At the HSE06 level, a cerium atom occupying an aluminum lattice site (CeAl) in InAl7N8 [#8] (an ordered alloy, on the 2a site with 4 N neighbours at a mean 1.91 Å) (remark: not checked against measurements) shows a zero-phonon line for electron capture in charge state +1 of 2.29 eV, a lattice reorganization energy λ (e⁻ capture, initial q = +1) of 0.73 eV, an average vibrational quantum for electron capture by a centre of charge +1 of 81 meV, a lower limit of the Huang-Rhys parameter for electron capture at q = +1 of 9.0, a classical barrier for electron capture by multiphonon emission at a center of charge +1 of 0.82 eV and a vertical emission energy for radiative electron capture by the +1 state of 1.55 eV.

At the harmonic transition-state theory on RPBE//rev-vdW-DF2 level, the elementary step H2(ads) + Cl(ads) → HCl(ads) + H(ads) on Co/Si-terminated CoSi(100) at a precoverage of 8.5 Cl nm⁻² (1.17 nm² cell) (remark: the surface itself rearranges; the barrier may be too high, as the path starts above the reactants' lowest state) shows a log10 of the backward rate constant in site⁻¹ s⁻¹ at 300 °C and unit coverages of -5.6.

According to r²SCAN + T-matrix and Boltzmann transport, a palladium atom occupying a carbon lattice site (PdC) in 4H-SiC (4H polytype, hexagonal (h) C site, neutral, averaged over directions) (remark: this method missed its lab check; rough, as it's largely extrapolated to long waves) has a lattice thermal conductivity at room temperature for a defect concentration of 1 × 10²¹ cm⁻³ of 45.4 W m⁻¹ K⁻¹.

According to optB88-vdW//rev-vdW-DF2, the reaction Cu(hfac)(vtms)* → Cu(hfac)* + vtms* on Al-terminated θ-CuAl2(001) precovered with 21.9 Cu per nm² (1.83 nm² cell, hfac: hexafluoroacetylacetonate, vtms: vinyltrimethylsilane, SiC5H12) (remark: the same calculation in rev-vdW-DF2 missed its lab check on clean surfaces' barriers; the surface itself rearranges; the layer rearranges into a lower form than its reference; it may split as it lands; counts from the reactant's rearranged layer; the layer is metastable) has a reaction barrier measured from the adsorbed reactant of 0.20 eV.

At the r2SCAN level, a Ga atom (with a share of the trapped electrons; neighbours O at 1.88, 1.89, 2.17 and 2.28 Å; nearest metal Zn at 2.30 Å; 2.79 Å from the defect) at an O vacancy holding one H (charge -1; as H on metal; the missing O was bonded to 3 Ga; nearest metals Ga at 1.5 Å, Ga at 2.0 Å, Zn at 2.7 Å, Ga at 2.8 Å and Zn at 3.4 Å) in amorphous oxide of Ga and Zn in the atomic ratio 2:1 (remark: not checked against measurements; a learned potential made the glass; metals trap two of the electrons; without the cell's charged background, about 0.2 eV higher per unit of positive charge; with the core hole its sign may differ) shows an initial-state Ga 1s core-level binding energy shift relative to the Ga average in the defect-free film of -0.50 eV and a defect-induced initial-state shift in the Ga 1s binding energy of the same atom of -0.11 eV.

According to RPBE//r²SCAN+rVV10, the reaction Pd* + Cl* + CF3COOH(g) → Pd(CF3COO)* + HCl(g) at a top Pd atom (originally bonded to 4 Cl) on α-PdCl2(110) (1.55 nm² cell) (remark: not checked against measurements) has a ΔE of ligand uptake of 0.59 eV.

At the HISS level, a potassium atom occupying an aluminum lattice site (KAl) in AlN (net spin 0 μB at charge 0 and 1 μB at charge -1) (remark: the spin is unsure; may be a broken-symmetry spin state; from an extrapolated curve; such barriers missed their lab check, and real ones can be far lower) shows a classical h⁺ capture barrier (CCD curve crossing, q_initial = -1) of 0.41 eV.

According to a mean-field microkinetic model on optB88-vdW//rev-vdW-DF2 (worse than guessing on published processes), NiAl grown by thermal ALD on Al/Ni-terminated NiAl(110) with a Ni(C3H5)(C5H5) → Al(CH3)2Cl → H2 cycle (doses: 10 Pa for 2 s then 100 Pa for 10 s then 100 Pa for 10 s, with 5 s purges) (remark: this model missed its lab check; the model has no sink for the precursor's carbon, so any that stays limits growth; no growth of NiAl, with solid C favoured; that may be false, as this functional puts deposition too far uphill; not yet steady) has a net Al atom uptake per ALD cycle at 200 °C of 0.12 atoms/nm² and a net Ni atom uptake per ALD cycle at 200 °C of 0.073 atoms/nm².

At the BEEF-vdW on rev-vdW-DF2 geometries level, an ordered monolayer of the alcohol C18H38O (R-OH → RO* + H*, R = octadecyl, H* on a surface anion) on pristine (110) surface of rutile TiO2 (remark: not checked against measurements; sensitive to the slab's thickness; a small difference, which magnifies errors; at one density or more, not every molecule is bonded to the surface; at one density or more, protons moved, so the layer isn't quite the equation's product) shows a reaction energy per additional molecule as coverage goes from 3.49 to 5.23 nm⁻² (negative if favourable) of -1.7 eV.

According to optB88-vdW//rev-vdW-DF2, cyclo[C(CH2CH3)CH2CH2CH2CH2]* + * → cyclo[C(CH2CH3)CH2CH2CH2CH]* + H* on CoSi2(110) (Co/Si-terminated) (remark: not checked against measurements) has a reaction energy with each species adsorbed separately of -0.17 eV.

According to r²SCAN ΔSCF, a hydroxyl's O at an O vacancy holding two H (charge +2) in a-InGaZnO (In:Ga:Zn = 4:1:1) (remark: a learned potential made the glass; some sites aren't minima in HSE06; some sites include a lasting rearrangement of the glass) has a 1σ spread of the O 1s core-level binding-energy shift over 7 sites of 0.33 eV.

According to B3LYP-D4/C-PCM with no outer waters, [Co(C2H4NO2)3]⁻(aq) (octahedral, quartet, ligand bound by 3 amine N and 3 carboxyl O; ligand, in any protonation state: glycinate) has a largest harmonic vibrational wave number ν̃ of 3564 1/cm.

According to r2SCAN, an O atom (bonded to 1 Ga and 2 Zn at 1.87 to 1.99 Å) in amorphous oxide of Ga and Zn in the atomic ratio 1:1 (defect-free, quenched sample 5) (remark: such values missed their lab check; a learned potential made the glass) has a C_Q(¹⁷O) of -4.35 MHz and a quadrupolar asymmetry parameter ηQ of 0.33.

According to r²SCAN+rVV10, NO adsorbed on chlorinated monoclinic HfO2(-111), with 2.3 terminal Cl and 6.9 bridging Cl per nm² (coverage 0.76 per nm², intact) has a Bader net charge on the adsorbed molecule or its fragments of 0.01 e, a vacuum level shift ΔE_vac due to adsorption of -0.08 eV and an adsorbate magnetic moment, Hirshfeld spin analysis, magnitude of 0.96 μB.

According to RPBE//r²SCAN+rVV10, the reaction O-H* + GaMe2Cl → O-GaMeCl* + CH4 (first ligand exchange) on hydroxylated β-Ga2O3(010) surface (5.8 terminal OH nm⁻², 5.8 bridging OH nm⁻²) (1.37 nm² cell) (remark: r2SCAN+rVV10 missed its lab check on barriers; a lower path may exist) has a transition-state energy relative to the adsorbed state of 1.47 eV, an apparent activation energy (TS relative to the separated reactants) of 1.21 eV and a reverse barrier height with respect to the products in their adsorbed state of 1.93 eV.

According to HSE06, tantalum in an interstitial position (Ta_{i}) in alpha-Al2O3 [#167] (charge -1, spin 1, about C1 symmetry, nucleus: Al with 3 O at 1.78 to 1.90 Å, 2.61 Å from the atom with the most spin) (remark: this charge is never the stable one; the ground state is unsure; the isotropic part lacks core polarization) has a ²⁷Al principal hyperfine constant Aii (smallest in magnitude) of 37.3 MHz, a principal ²⁷Al hyperfine coupling of second-largest magnitude of 41.3 MHz and a largest-magnitude principal value of the ²⁷Al hyperfine tensor of 58.8 MHz.